Computed values

- wurtzite GaN in P63mc, Zn on Ga's site next to a vacancy of N, charge +1, spin 1/2, about Cs symmetry, nucleus: Ga with 3 N at 1.89 Å, 3.51 Å from the atom with the most spin: HSE06 (remark: this charge is never the stable one; the isotropic part lacks core polarization) principal ⁶⁹Ga hyperfine value (smallest in size) -0.98 MHz, principal ⁶⁹Ga hyperfine value (middle in size) -1.16 MHz, principal ⁶⁹Ga hyperfine value (largest in size) 72.6 MHz
- β-Ga2O3 in C2/m, F on O's site next to Zn on Ga's site, charge +1, spin 1/2, on the Ga site with 4 O at a mean 1.84 Å and the O site with 3 Ga at a mean 1.91 Å, about C1 symmetry, nucleus: Ga with 6 O at 1.92 to 2.07 Å, 2.03 Å from the atom with the most spin: HSE06 (remark: the isotropic part lacks core polarization) principal ⁶⁹Ga hyperfine value (smallest in size) -45.8 MHz, principal ⁶⁹Ga hyperfine value (middle in size) -46.0 MHz, principal ⁶⁹Ga hyperfine value (largest in size) -46.3 MHz
- sapphire (Al2O3), gallium substitutional on aluminum complexed with a gallium substitutional on aluminum (Ga_Al–Ga_Al), charge -1, spin 1/2, about C1 symmetry, nucleus: Ga with 4 O at 1.98 to 2.27 Å, part of the defect and with the most spin: HSE06 (remark: this charge is never the stable one; the isotropic part lacks core polarization) principal ⁶⁹Ga hyperfine value (smallest in size) 9017 MHz, principal ⁶⁹Ga hyperfine value (middle in size) 9018 MHz, principal ⁶⁹Ga hyperfine value (largest in size) 9029 MHz